[r2SCAN with HSE06 band edges] cubic BAs (F-43m), interstitial Pt (remark: a lower state may be missing; unreliable, as a larger cell changes the relaxation energy greatly): relaxation energy (electron capture at charge +1) = 0.30 eV, mean phonon energy (electron capture at charge +1) = 33 meV
[DD-r2SCAN] 2H-aluminum nitride, Fe(Al) center, overall spin moment 5 μB when the defect charge is 0, 4 μB when it is -1 (remark: such values missed their lab check): relaxation energy (charge 0, from the geometry of charge -1) = 0.74 eV, Huang Rhys factor (charge 0, from the geometry of charge -1) = 8.1, effective phonon energy (charge 0, along the 0/-1 configuration coordinate) = 85 meV, relaxation energy (charge -1, from the geometry of charge 0) = 0.72 eV, Huang Rhys factor (charge -1, from the geometry of charge 0) = 8.3, effective phonon energy (charge -1, along the 0/-1 configuration coordinate) = 80 meV
[HISS] α-quartz germanium dioxide (P3121), v(O) center, overall spin moment 0 μB when the defect charge is +2, 1 μB when it is +1 (remark: one charge is never the lowest (negative U); an unsure charge correction; such values missed their lab check): relaxation energy (charge +2, from the geometry of charge +1) = 2.36 eV
[DD-r2SCAN] β-silicon nitride, v(N)–Al(Si) center, 3-coordinate N site, mean N–Si bond length 1.73 Å, spin-only moments 0 μB (charge +2) and 1 μB (charge +1) (remark: one charge is never the lowest (negative U); such values missed their lab check): relaxation energy (charge +2, from the geometry of charge +1) = 1.89 eV, Huang Rhys factor (charge +2, from the geometry of charge +1) = 59, effective phonon energy (charge +2, along the +2/+1 configuration coordinate) = 29 meV, relaxation energy (charge +1, from the geometry of charge +2) = 2.20 eV, Huang Rhys factor (charge +1, from the geometry of charge +2) = 55, effective phonon energy (charge +1, along the +2/+1 configuration coordinate) = 37 meV
[r2SCAN] HfZrO4 (Pc), Rh on Hf's site, net spin 1 μB at charge -2 and 0 μB at charge -3, in a metastable form at charge -3 (remark: a lower electronic state was found; such values missed their lab check): relaxation energy (charge -2, from the geometry of charge -3) = 1.22 eV, Huang Rhys factor (charge -2, from the geometry of charge -3) = 43, effective phonon energy (charge -2, along the -2/-3 configuration coordinate) = 23 meV, relaxation energy (charge -3, from the geometry of charge -2) = 1.20 eV, Huang Rhys factor (charge -3, from the geometry of charge -2) = 33, effective phonon energy (charge -3, along the -2/-3 configuration coordinate) = 31 meV
[HSE06] α-Al2O3 (R-3c), interstitial Pt, net spin 0 μB at charge 0 and 1 μB at charge -1, in a metastable form at charge 0 (remark: one charge is never the lowest (negative U); from an extrapolated curve; such values missed their lab check): relaxation energy (charge -1, from the geometry of charge 0) = 2.27 eV
[HSE06] m-zirconia, Pd(Zr) center, overall spin moment 1 μB when the defect charge is -1, 0 μB when it is -2, metastable arrangement when it is -2 (remark: a lower electronic state was found; such values missed their lab check): relaxation energy (charge -1, from the geometry of charge -2) = 1.04 eV, Huang Rhys factor (charge -1, from the geometry of charge -2) = 23, effective phonon energy (charge -1, along the -1/-2 configuration coordinate) = 40 meV, relaxation energy (charge -2, from the geometry of charge -1) = 1.05 eV, Huang Rhys factor (charge -2, from the geometry of charge -1) = 25, effective phonon energy (charge -2, along the -1/-2 configuration coordinate) = 36 meV
[HSE06] zinc-blende CdTe (F-43m), interstitial Te, net spin 0 μB at charge +2 and 1 μB at charge +1 (remark: the same atoms are lower as another defect; such values missed their lab check): relaxation energy (charge +1, from the geometry of charge +2) = 1.31 eV
[r2SCAN] rhombohedral LaAlO3 (R-3c), Cu on Al's site, net spin 1 μB at charge +1 and 2 μB at charge 0 (remark: from an extrapolated curve; such values missed their lab check): relaxation energy (charge +1, from the geometry of charge 0) = 0.55 eV, Huang Rhys factor (charge +1, from the geometry of charge 0) = 11
[HSE06] 4H-silicon carbide, O(i)–H(i) center, overall spin moment 1 μB when the defect charge is 0, 0 μB when it is -1, metastable arrangement when it is -1 (remark: one charge is never the lowest (negative U); one charge would lose its carrier to a band; from an extrapolated curve; such values missed their lab check): relaxation energy (charge -1, from the geometry of charge 0) = 0.42 eV, Huang Rhys factor (charge -1, from the geometry of charge 0) = 9.2
[r2SCAN] hafnium silicate (I41/amd), F(O) center, overall spin moment 0 μB when the defect charge is +1, 1 μB when it is 0 (remark: one charge is never the lowest (negative U); from an extrapolated curve; such values missed their lab check): relaxation energy (charge 0, from the geometry of charge +1) = 2.18 eV
[DD-r2SCAN] InGaZnO4 (P2/m), Li on Zn's site next to interstitial F, with its cations ordered, net spin 2 μB at charge 0 and 1 μB at charge -1 (remark: the same atoms are lower as another defect; from an extrapolated curve; such values missed their lab check): relaxation energy (charge 0, from the geometry of charge -1) = 1.29 eV, Huang Rhys factor (charge 0, from the geometry of charge -1) = 43
[DD-r2SCAN] carbon (Fd-3m), Au(C) center, overall spin moment 3 μB when the defect charge is 0, 2 μB when it is -1 (remark: such values missed their lab check): relaxation energy (charge 0, from the geometry of charge -1) = 0.20 eV, Huang Rhys factor (charge 0, from the geometry of charge -1) = 6.8, effective phonon energy (charge 0, along the 0/-1 configuration coordinate) = 30 meV, relaxation energy (charge -1, from the geometry of charge 0) = 0.16 eV, Huang Rhys factor (charge -1, from the geometry of charge 0) = 5.5, effective phonon energy (charge -1, along the 0/-1 configuration coordinate) = 28 meV
[HISS] 2H-tungsten diselenide, Cl(Se) center, overall spin moment 0 μB when the defect charge is +1, 1 μB when it is 0 (remark: such values missed their lab check): relaxation energy (charge +1, from the geometry of charge 0) = 0.48 eV, Huang Rhys factor (charge +1, from the geometry of charge 0) = 18, effective phonon energy (charge +1, along the +1/0 configuration coordinate) = 27 meV, relaxation energy (charge 0, from the geometry of charge +1) = 0.17 eV, Huang Rhys factor (charge 0, from the geometry of charge +1) = 11, effective phonon energy (charge 0, along the +1/0 configuration coordinate) = 15 meV
[DD-r2SCAN] m-hafnium oxide, v(O)–C(O) center, on O bonded to 4 Hf at 2.20 Å on average and O bonded to 3 Hf at 2.08 Å on average, magnetization 0 μB per cell at charge +2 and 1 μB per cell at charge +1, not the lowest-energy form at charge +1 (remark: it has rearranged away from the named sites; one charge is never the lowest (negative U); such values missed their lab check): relaxation energy (charge +2, from the geometry of charge +1) = 1.45 eV, relaxation energy (charge +1, from the geometry of charge +2) = 1.19 eV
[DD-r2SCAN] zinc telluride (F-43m), Sb(Zn) center, overall spin moment 1 μB when the defect charge is 0, 0 μB when it is -1 (remark: such values missed their lab check): relaxation energy (charge 0, from the geometry of charge -1) = 0.75 eV, relaxation energy (charge -1, from the geometry of charge 0) = 0.49 eV